formula, case, functional, remark, result
"amorphous SiO₂ after drying, with exposed, strained Si and a free OH coverage of 1.4 per nm²", "reaction O-H* + Ru(tmm)(CO)3 → O-Ru(CO)3(tmm·H)* (Ru(tmm)(CO)3 = tricarbonyl(trimethylenemethane)ruthenium) at a full inhibitor layer of butanethiol (bound by BuSH → C4H9S* + H*; 0.7 per nm²), 1.45 nm² cell, gas at 10 Pa", transition-state theory on rev-vdW-DF2//r2SCAN+rVV10, "not checked against measurements; from a constrained structure, not a true saddle; one patch of a glass that a learned potential made; the slab has a lower form; the true top may be higher; with estimated vibrations", log10(k_−1/s⁻¹) for the reverse step at 250 °C 1.5
amorphous HfO₂ with 6.7 OH per 100 Å² of surface, "reaction HfCl4 → HfCl3* + Cl* at a full inhibitor layer of butyltrihydroxysilane (bound by Si(nBu)(OH)3 + OH* → SiC4H11O3* + H2O; 4.2 per nm²), 1.19 nm² cell, gas at 10 Pa", transition-state theory on HSE06-D3(BJ)//r2SCAN+rVV10, "not checked against measurements; a lower path may exist; from a constrained structure, not a true saddle; one patch of a glass that a learned potential made; the reference layer relaxed to a lower form; the top is only an upper limit; the top may be a constrained point on the way into the layer; with estimated vibrations", "common logarithm of the forward reaction rate coefficient (per second, from the adsorbed state) at 250 °C 2.5"
pristine Ru(101̄0), "reaction MoO2Cl2 → MoO2Cl* + Cl* at a full inhibitor layer of (dimethylamino)trimethylsilane (bound by SiMe3(NMe2) → SiC5H14N* + ½ H2; 2.2 per nm²), 0.92 nm² cell", r2SCAN+rVV10, not checked against measurements; r2SCAN+rVV10's magnetism here may be an artefact, "energy of the transition state with respect to the separated reactants -3.55 eV; surface reaction barrier starting from the adsorbed state 0.28 eV; ΔE, separated reactants → adsorbed products -3.84 eV"
"TiN (100), bare", "(1,3-cyclohexadiene)(p-cymene)ruthenium adsorbed on a full inhibitor layer of bis(dimethylamino)dimethylsilane (bound by SiMe2(NMe2)2 → SiC4H12N* + C2H6N*; 1.1 per nm²), 1.78 nm² cell", transition-state theory on rev-vdW-DF2//r2SCAN+rVV10, not checked against measurements; with estimated vibrations, log10 of the rate coefficient for molecular desorption in s⁻¹ at 150 °C 11.9
pristine W(110), "reaction TaCl5 → TaCl4* + Cl* at a full inhibitor layer of aniline (bound by aniline → C6H6N* + ½ H2; 2.7 per nm²), less one molecule per cell,, 1.48 nm² cell", rev-vdW-DF2//r2SCAN+rVV10, not checked against measurements, "energy of the transition state with respect to the separated reactants -2.78 eV; surface reaction barrier starting from the adsorbed state 0.57 eV; ΔE, separated reactants → adsorbed products -2.80 eV"